Relaxed structures from a DFT study of Ni at the (11-21)[1-100] symmetric tilt grain boundary in hcp Ru

They can include metastable forms and reference structures, such as a clean host or a free molecule. Learned potentials proposed many of the starting structures, and made any amorphous part.

A bicrystal and its third vector (NiRu79), relaxed in r2SCAN:
80
Lattice="7.0255 -4.4716 0.0106 2.3418 4.4716 -0.003 0.0211 -0.0284 25.8487" pbc="T T T"
Ru 1.083 0.307 0.701
Ru 5.77 0.306 0.699
Ru 7.192 -1.754 1.382
Ru 4.85 2.719 1.371
Ru 3.352 0.711 1.95
Ru 8.036 0.708 1.953
Ru 4.837 -1.332 2.605
Ru 2.496 3.139 2.603
Ru 0.99 1.096 3.259
Ru 5.673 1.097 3.257
Ru 2.541 -0.915 3.891
Ru 7.222 -0.919 3.901
Ru 5.658 -2.945 4.539
Ru 3.318 1.528 4.54
Ru 4.881 -0.506 5.197
Ru 2.534 3.97 5.191
Ru 5.66 1.937 5.84
Ru 8.002 -2.534 5.85
Ru 2.532 -0.097 6.476
Ru 7.219 -0.09 6.481
Ru 5.664 -2.128 7.135
Ru 3.323 2.342 7.109
Ru 0.195 0.308 7.76
Ru 4.873 0.304 7.752
Ru 3.315 -1.727 8.4
Ru 7.999 -1.721 8.414
Ru 2.537 0.725 9.051
Ru 7.219 0.714 9.055
Ru 5.663 -1.308 9.717
Ru 3.33 3.173 9.711
Ru 7.21 -3.321 10.346
Ru 4.86 1.141 10.338
Ru 3.349 -0.92 10.972
Ru 8.036 -0.887 11.005
Ru 2.525 1.533 11.619
Ru 4.841 -2.924 11.658
Ru 1.036 -0.463 12.221
Ni 5.724 -0.48 12.179
Ru 7.052 -2.523 12.911
Ru 4.782 1.896 12.869
Ru 3.66 -0.357 13.584
Ru 8.355 -0.365 13.657
Ru 4.579 -2.767 14.266
Ru 2.197 1.679 14.27
Ru 1.374 -0.782 14.848
Ru 6.055 -0.755 14.848
Ru 6.913 -3.191 15.526
Ru 4.561 1.27 15.509
Ru 3.742 -1.16 16.153
Ru 8.431 -1.16 16.182
Ru 2.19 0.855 16.793
Ru 6.87 0.859 16.794
Ru 6.093 -1.581 17.442
Ru 3.753 2.885 17.446
Ru 6.875 -4.026 18.111
Ru 4.532 0.444 18.092
Ru 3.75 -1.996 18.742
Ru 1.409 2.476 18.744
Ru 2.194 0.036 19.384
Ru 6.876 0.037 19.38
Ru 6.089 -2.399 20.03
Ru 3.748 2.071 20.016
Ru 4.533 -0.367 20.661
Ru 2.191 4.105 20.66
Ru 1.408 1.664 21.306
Ru 6.091 1.664 21.305
Ru 2.188 -0.779 21.962
Ru 6.872 -0.776 21.969
Ru 6.095 -3.222 22.61
Ru 3.752 1.249 22.608
Ru 4.546 -1.208 23.243
Ru 2.204 3.264 23.242
Ru 1.367 0.836 23.897
Ru 6.05 0.836 23.896
Ru 4.565 2.876 24.545
Ru 6.906 -1.596 24.556
Ru 3.719 0.413 25.125
Ru 8.402 0.415 25.126
Ru 4.622 -1.962 25.801
Ru 2.283 2.508 25.801
